DFT results

GaAs(100)-(2×2), ending in As-S pairs, recoil ejection of S from the surface, kick along the outward normal to the S atom, which has 2 S-Ga and 1 S-As bonds to the surface and lies 0.35 Å below the highest atom, 1.28 nm² cell at 0 K, one trajectory after a recoil of 7.263 eV
functional: r2SCAN molecular dynamics
strongest attractive force pulling the sulfur atom back towards the surface: 3.26 eV/Å
height of the S atom above its initial position when the force peaks: 1.42 angstrom
off-normal flight angle at the point of S escape: 46 degrees
in-plane Ek of the S recoil as it escapes the surface: 0.51 eV
slab kinetic energy as the S atom clears the surface: 0.64 eV
max. displacement in the slab as the S gets clear: 0.47 angstrom